Task: estimate the r2SCAN+rVV10 result for K2CdSeS [P21/m].
Answer: hole mass along the b-axis 0.80 m_e, hole eff. mass (2° from [101]) 10 m_e and hole eff. mass (12° from [10−1]) 36 m_e

Q: What does r2SCAN meta-GGA give for Au2Zn8Ga [C2/m]?
A: The L* (CIELAB colour) is 92, the CIELAB a* is 0.00, the yellowness (b*) is 3 and the CIELAB chroma is 3.

Task: estimate the r2SCAN meta-GGA result for Li3Rh2Zn [Fddd].
Answer: E_form -0.25 eV/atom

Task: estimate the r2SCAN+rVV10 result for La8Sn3Te4S [R-3m].
Answer: ω_p 2.81 eV, square root of the mean-square Fermi velocity 5.62 ×10⁵ m/s, interconnect figure of merit ρλ 34.8 ×10⁻¹⁶ Ω m², minimum plasma energy ħω_p 2.81 eV, highest plasma frequency ω_p in any direction 2.82 eV and product of bulk resistivity and mean free path (ρ_0λ) along the optimal axis 34.6 ×10⁻¹⁶ Ω m²

Task: estimate the r2SCAN meta-GGA result for Ba3MgZn2 [P4/mmm].
Answer: ε_2^inter(0.5 eV) 43, ε_2^inter(0.75 eV) 33, ε_2^inter(1 eV) 23, ε_2^inter(1.25 eV) 14, ε_2^inter(1.5 eV) 11 and ε_2^inter(2 eV) 13

Q: What does r2SCAN+rVV10 give for Cs4PbSn3Cl12 [Im-3m]?
A: The electron occupation of the 5p subshell per cesium atom is 6.0, the mean energy of the filled cesium 5p states measured from the valence band edge is -9.37 eV, the electron occupation of the 6s subshell per lead atom is 1.9, the mean energy of the filled lead 6s states measured from the valence band edge is -8.05 eV, the electron occupation of the 6p subshell per lead atom is 1.4 and the electron occupation of the 5s subshell per tin atom is 1.9.

Task: estimate the r2SCAN meta-GGA result for LiVTeO6 [P-31c].
Answer: zz component of the Li electric-field-gradient tensor in its principal axis system 0.025 ×10²¹ V/m², asymmetry parameter of the electric field gradient at Li 0.00, modulus of the lithium nuclear quadrupole coupling e²Qq/h 0.024 MHz, highest zero-field quadrupole resonance frequency of the Li nuclei 0.012 MHz, zz component of the V electric-field-gradient tensor in its principal axis system 1.54 ×10²¹ V/m² and asymmetry parameter of the electric field gradient at V 0.00

Q: What does r2SCAN meta-GGA give for Pt5CdGe [P4/mmm]?
A: The L* (CIELAB colour) is 84, the CIELAB a* is -3, the yellowness (b*) is 2 and the CIELAB chroma is 3.

Q: What does r2SCAN+U give for CoFeCm2O6 [P21/c]?
A: The electron occupation of the 3d subshell per cobalt atom is 7.1, the mean energy of the filled cobalt 3d states measured from the valence band edge is -2.86 eV, the electron occupation of the 3d subshell per iron atom is 5.7, the mean energy of the filled iron 3d states measured from the valence band edge is -6.01 eV, the per-atom curium 6d orbital population (occupied states) is 1.2 and the occupied Cm 6d band center relative to the VBM is -3.59 eV.

Task: estimate the r2SCAN+U result for NaCrF4 [P21/c].
Answer: VB1–VB2 splitting in the spin channel of the VBM 0.01 eV

Task: estimate the r2SCAN meta-GGA result for hafnium [P63/mmc].
Answer: density of states at the Fermi level with spin-orbit coupling 1.17 per eV per atom and binding energy per atom relative to free atoms (SOC included) 5.96 eV/atom
When Hf (α, A3, P63/mmc) is measured, the cohesive energy is 148 kcal/mol (heat of sublimation at 298 K).

Q: What does r2SCAN+rVV10 give for PdAlTe4 [C2/m]?
A: The ⟨q_Bader⟩(Pd) is -0.13 e, the ⟨q_Bader⟩(Al) is 1.89 e and the ⟨q_Bader⟩(Te) is -0.44 e.

Q: What does r2SCAN meta-GGA give for ordered Mo3Ge0.75Si0.25 [Pmmm]?
A: The L* (CIELAB colour) is 81, the CIELAB a* is -1, the yellowness (b*) is -2 and the CIELAB chroma is 2.

Task: estimate the r2SCAN meta-GGA result for Zr2Se2S [C2/m] (remark: metallic, and in good metals electrons carry most of the heat).
Answer: K/μ 1.76, longitudinal speed of sound 4.95 km s⁻¹, shear wave velocity 2.81 km s⁻¹, average sound velocity 3.12 km s⁻¹, Debye temperature θ_D 331 K and minimum phonon thermal conductivity 0.74 W/(m·K)

Task: estimate the r2SCAN meta-GGA result for V7As4 [C2/m].
Answer: V/N 14.4 Å³/atom

Q: What does r2SCAN+U give for ZnCrO(AsO4) [Pnma]?
A: The K_0 is 75 GPa.